Within PET-OMAD-S+D3(BJ) (machine-learned potential), the neutral sulfur vacancy (V_{S}) in Be1 Cd1 S1 Se1 (P3m1) (supercell size: 36 atoms, reference: pure elements) is found to have a defect formation energy of 3.6 eV.
Within HSE06, Ba2 La1 O3 Ru1 S3 (Fmm2) (remark: doubtful: it includes the strain energy of another functional's geometry) is found to have a mixing energy relative to Ba2LaRuO6 and Ba2LaRuS6 in the Fm-3m structure of 55.89 meV/atom.
Sc6Ru5Ag (Immm) was studied in PBEsol, where its bulk modulus K equals 145 GPa.
The (010) surface of La2PtCuGe4 (Amm2) (6.5 Å film) was studied in HSE06, where its density of electronic states g(E) within roughly 0.2 eV on either side of the Fermi level equals 0.463 states/eV per atom.
Within r²SCAN+D3(BJ), a 2D slab of Bi1 Se4 Te1 (P-1) (1L) is found to have a cleavage energy E_cl of 0.4 J m-2.
Within optPBE-vdW, Be2 Cu4 Ge1 Se8 Si1 (Imm2) is found to have a density of electronic states g(E) within roughly 0.4 eV on either side of the Fermi level of 0.341 states/eV per atom and a mixing energy relative to BeCu2SiSe4 and BeCu2GeSe4 in the Amm2 structure of -1.622 meV/atom.
Within r²SCAN+rVV10, In substituting for Sn (next to 4 Ge) in Sn5Ge7Si4 (P3m1) (1 in 15) (remark: doubtful) is found to have a net magnetic moment of the simulation cell (spin only) of 0.001 μ_B and a maximum local spin moment of 0.000 μ_B.
The (001) surface of Al2 Co1 Ru2 (I4/mmm) (21.1 Å slab) was studied in HISS, where its magnetization M equals 0.5 μ_B/atom.
Within vdW-DF2, a substitutional tin impurity at the silicon site (Sn_{Si}) (next to 2 Fe and 7 Zr) in Fe2 Si3 Zr3 (Cmcm) (1/18 substitution) is found to have a density of electronic states g(E) within roughly 0.4 eV on either side of the Fermi level of 0.841 states/eV per atom.
Ga2 O4 S1 Sb2 Se1 (I4mm) was studied in r²SCAN, where its electron effective mass equals 0.33 m_e.
H6 K2 Mn1 (Fm-3m) was studied in PBEsol, where its modulus of rigidity (Hill average) equals 8.84 GPa, its modulus of elasticity (Hill average) equals 22.35 GPa, its elastic constant C11 equals 27.56 GPa, its elastic constant C12 equals 9.90 GPa, its elastic constant C44 equals 8.85 GPa and its maximum local spin moment equals 2.485 μ_B.
Ba3Ca (P4/mmm) was studied in r²SCAN, where its formation energy equals 0.0 eV/atom.